{"compound": "substitutional Be on the Ru site in amorphous Ru80P20", "system": "mean value over the sites sampled", "method": "PBEsol on r2SCAN geometries", "remark": "the same calculation in r2SCAN missed its lab check; a learned potential made the glass; some hops end in hardly any well; sites were chosen for an easy hop of the host's atom", "activation energy of the vacancy hop relative to Ru's own (barrier difference less binding) [eV]": -0.57}
{"compound": "a single H adatom on Zn(0001)", "method": "transition-state theory on PBEsol with r2SCAN+rVV10's prefactor", "remark": "the same calculation in r2SCAN+rVV10 missed its lab check on barriers; only a scale, as the barrier is under 3 kT", "rate per path of hopping in the easiest direction (25 °C) [s⁻¹]": 7.8e+11, "rate per path of hopping in the easiest direction (100 °C) [s⁻¹]": 1.2e+12, "rate per path of hopping in the easiest direction (250 °C) [s⁻¹]": 2e+12, "rate per path of hopping in the easiest direction (400 °C) [s⁻¹]": 2.7e+12}
{"compound": "4H-carborundum", "space_group": "P63mc", "system": "complex formed by a vacant C site and Si-site vanadium, on h-site C and h-site Si, spin moment 0 μB for charge -1 and 1 μB for charge -2, metastable state at charge -2", "method": "DD-r2SCAN", "remark": "such values missed their lab check", "relaxation energy (charge -1, from the geometry of charge -2) [eV]": 0.32, "Huang Rhys factor (charge -1, from the geometry of charge -2)": 4.8, "effective phonon energy (charge -1, along the -1/-2 configuration coordinate) [meV]": 57, "relaxation energy (charge -2, from the geometry of charge -1) [eV]": 0.30, "Huang Rhys factor (charge -2, from the geometry of charge -1)": 4.7, "effective phonon energy (charge -2, along the -1/-2 configuration coordinate) [meV]": 54}
{"compound": "alpha-quartz SiO2", "space_group": "P3221", "system": "Mg on Si's site next to interstitial K, charge 0, spin 1/2, about C1 symmetry, nucleus: O with 1 Si at 1.61 Å, 1 Mg at 2.03 Å and 1 K at 2.43 Å, 2.37 Å from the atom with the most spin", "method": "HSE06 hybrid DFT", "remark": "HSE06, which gave the structure, may spread the hole too far", "principal ¹⁷O hyperfine value (smallest in size) [MHz]": -21.1, "principal ¹⁷O hyperfine value (middle in size) [MHz]": -22.0, "principal ¹⁷O hyperfine value (largest in size) [MHz]": -189, "core-polarization part of the isotropic ¹⁷O hyperfine coupling [MHz]": 46.0}
{"compound": "RhSi (rhodium monosilicide)", "space_group": "Pnma", "system": "Nb_i center", "method": "PBEsol on r2SCAN geometries", "remark": "not checked against measurements; it pushes an atom of Rh off its site", "solution energy (against bulk Nb) [eV]": 3.85}
{"compound": "WOCl4* → WOCl3* + Cl* on O-precovered, Si-terminated tetragonal WSi2(112) (12.1 O/nm²)", "system": "A = 1.24 nm²", "method": "RPBE//rev-vdW-DF2", "remark": "the surface itself rearranges; it may split as it lands; the barrier may be far too high, as the path may not begin at the reactant's lowest pose; the layer rearranges into a higher form than its reference, and a lower one may exist; may include a further rebuilding of the surface; a lower path, on which other bonds change too, may exist", "activation barrier from the adsorbed reactant [eV]": 2.37}
{"compound": "amorphous gallium zinc oxide with an atomic Ga:Zn ratio of 1:2", "system": "O atom (bonded to 1 Ga and 3 Zn; 3.43 Å from the defect) at interstitial H (charge -1; as H on metal; nearest metals Zn at 1.6 Å, Ga at 2.9 Å, Zn at 3.0 Å, Zn at 3.2 Å and Ga at 3.4 Å)", "method": "HSE06 on r2SCAN geometries", "remark": "such values missed their lab check; a learned potential made the glass; usually not the lowest form at this charge", "quadrupole coupling C_Q of ¹⁷O [MHz]": 3.11}
{"compound": "dissociation of adsorbed Al(CH3)3 into adsorbed Al(CH3)2 and adsorbed CH3 on Rh(111) bearing 1.9 acetylacetonate ligands per nm²", "system": "1.57 nm² cell, acac: acetylacetonate", "method": "harmonic transition-state theory on r2SCAN+rVV10//rev-vdW-DF2", "remark": "the same calculation in rev-vdW-DF2 missed its lab check on clean surfaces' barriers; the slab's lower magnetic state isn't used; may be too fast, as any rise to the separated fragments isn't counted", "log10 of the reaction probability per collision from the gas (300 °C, if the layer doesn't block it)": 0.0}